DFT-HSE06 gives W on Ga's site in wurtzite GaN in P63mc (charge +2, spin 1/2, about Cs symmetry, nucleus: Ga with 4 N at 1.91 to 2.06 Å, 3.2 Å from the atom with the most spin, mean of 2 alike) (remark: the isotropic part lacks core polarization) an isotropic hf interaction constant a of ⁶⁹Ga of 28.7 MHz and a Ga-69 dipolar hyperfine constant A<sub>dip</sub> (A∥ = A<sub>iso</sub> + 2A_dip) of 1.30 MHz.